Crystal, Space group, Method, Result
orthorhombic GdSb2, "Cmce, no. 64", r2SCAN+rVV10, Sb 5p electron count per atom (filled states) 3.4; centroid of the occupied Sb 5p PDOS (EF = 0) -2.52 eV
trigonal Pu2AsO2, "P-3m1, no. 164", r²SCAN, As 4p electron count per atom (filled states) 3.5; centroid of the occupied As 4p PDOS (EF = 0) -1.91 eV; O 2p electron count per atom (filled states) 4.7; centroid of the occupied O 2p PDOS (EF = 0) -4.81 eV